| Compound | Symmetry | Functional | Result |
|---|---|---|---|
| rhombohedral Sr2RuIrO6 | R-3, No. 148 | r2SCAN | nearest neighbours (Ru–O) 1.98 Å; nearest neighbours (Ir–O) 2.03 Å; nearest neighbours (Sr–O) 2.46 Å |
| Y2MoRu3 | R-3m | r2SCAN | width of hyperbolic range 0.00 eV; mean interband ε2 from 800 to 2500 nm 44 |
| triclinic BaTaV2O8 | P1, No. 1 | r²SCAN+U | nearest neighbours (V–O) 1.64 Å; nearest neighbours (Ta–O) 1.89 Å; nearest neighbours (Ba–O) 2.80 Å |
| tetragonal Sc2NiGe2 | P4/mbm, No. 127 | r2SCAN | permittivity at 633 nm (ε1) 9.3; permittivity at 633 nm (ε2) 21 |
| TiTaCAs | P-6m2 | r2SCAN | volume 13.7 Å³ per atom |
| orthorhombic ordered PdGe0.5Si0.5 | Pmn2_1, No. 31 | r2SCAN | unscreened plasma energy of free electrons 5.17 eV; least unscreened plasma energy over polarisations 4.74 eV; lowest plasmon 18.19 eV; sunlight absorbed by an opaque piece 43 %; daylight through a 10 nm film 23 %; width of hyperbolic range 0.00 eV |
| Cs3Pb2Cl9 | P-3m1 | r²SCAN+rVV10 | interband ε2 (0.5 eV) 17; interband ε2 (0.75 eV) 5.1; interband ε2 (1 eV) 2.5; interband ε2 (1.25 eV) 2.3; interband ε2 (1.5 eV) 0.86; interband ε2 (2 eV) 1.4 |
| Ca2Pd6BSb | R-3m | r2SCAN | shear modulus 34.9 GPa; Young's modulus 93.9 GPa; Poisson ratio 0.34; density 7.56 g/cm³; hydrostatic bulk modulus 100 GPa; universal anisotropy index 0.72 |
| tetragonal SrCu2Au4 | I4/mmm, No. 139 | r2SCAN | plasma frequency 5.25 eV; rms Fermi velocity 7.38 ×10⁵ m/s; resistivity times mean free path 14.3 ×10⁻¹⁶ Ω m²; lowest plasma frequency 4.89 eV; highest plasma frequency 5.42 eV; resistivity times mean free path along best axis 14.2 ×10⁻¹⁶ Ω m² |
| orthorhombic PtCu8Au2 | Immm, No. 71 | r2SCAN | reflectance (450 nm) 56 %; reflectance (550 nm) 62 %; reflectance (633 nm) 66 %; reflectance (650 nm) 67 % |
| rhombohedral YSc2MgZn4 | R-3m, No. 166 | r2SCAN | field gradient Vzz (Mg) 0.53 ×10²¹ V/m²; field gradient's asymmetry (Mg) 0.00; quadrupole coupling size (Mg) 2.57 MHz; highest NQR line (Mg) 0.770 MHz |
| orthorhombic GeS | Imm2, No. 44 | r²SCAN+rVV10 | electron mass (along b) 0.15 m_e; electron mass (along c) 0.38 m_e; electron mass (along a) 1.2 m_e |